Computed values

| compound | case | functional | remark | result |
|---|---|---|---|---|
| Al vacancy on Al-terminated θ-CuAl2(110) | surface atoms repositioned to the most stable arrangement identified in the cell of the ideal termination | DFT (r2SCAN) | not checked against measurements; the path runs obliquely to this direction | Vineyard attempt frequency (across [1-11]) 5.4 THz; magnitude of the saddle's imaginary frequency (across [1-11]) 2.0 THz |
| lutetium vacancy on the lutetium-terminated (100) face of C15-type Al$_2$Lu | most stable termination, unreconstructed | DFT (r2SCAN) | not checked against measurements; a lower path may exist; uses lower magnetic states in which it wasn't relaxed; this ideal face wouldn't be stable in equilibrium | Vineyard attempt frequency (along the faster of two perpendicular surface axes) 25 THz; magnitude of the saddle's imaginary frequency (along the faster of two perpendicular surface axes) 0.5 THz |